Simulation summary

[PBE+D3(BJ)] TaS2, 2D slab, bilayer, 180° twist, S above a hollow site: work function = 5.93 eV
[r2SCAN] YCl, 2D slab: work function = 4.81 eV